α-Al2O3 [R-3c], interstitial O next to interstitial O, charge -1, spin 1/2, about C1 symmetry, nucleus: Al with 6 O at 1.84 to 2.04 Å, 1.85 Å from the atom with the most spin; DD-PBE0 on HSE06 geometries (remark: this charge is never the stable one); aluminum-27 nuclear quadrupole coupling eQV_zz/h -5.61 MHz; site spin magnetisation (Voronoi-cell integration) -0.009 electrons